{"formula": "bare, unpassivated (-111) surface of the monoclinic polymorph of HfO2", "case": "surface O atom (bonded to 2 Hf, and to Zr of the adsorbate; 0.1 Å above the adsorbate-free surface's top heavy atom) beside the adsorbed product of the step ZrCp(NMe2)3 → Zr(C5H5)(NMe2)2* + NMe2*, surface coverage 0.76 nm⁻²", "xc": "r²SCAN ΔSCF on r²SCAN+rVV10 geometries", "remark": "its lab check passed, but had no case like this; the product may have lower forms", "O 1s BE (vs. E_vac of the adsorbate-free surface, one-point calibration to experiment) [eV]": 535.34, "O 1s core-level shift with respect to the substrate line [eV]": -0.14, "initial-state contribution to the O 1s core-level shift relative to the substrate peak [eV]": -0.07, "final-state term of ΔEB(O 1s) relative to the substrate peak [eV]": -0.07}
{"formula": "OH-terminated α-cristobalite SiO2(101) bearing 4.9 single Si–OH groups per square nanometer", "case": "surface O atom (bonded to Si, and to Al of the adsorbate; 0.3 Å below the adsorbate-free surface's top heavy atom) beside the adsorbed product of the step O-AlMeCl* + O3 → O-AlCl(CH2-OOOH)* (earlier: AlMe2Cl monomer binds at O-H and loses Me as CH4), surface coverage 0.61 nm⁻²", "xc": "PBEsol ΔSCF on r²SCAN+rVV10 geometries", "remark": "its lab check passed, but had no case like this; the product may have lower forms", "O 1s BE (vs. E_vac of the adsorbate-free surface, one-point calibration to experiment) [eV]": 537.00, "O 1s core-level shift with respect to the substrate line [eV]": -0.94}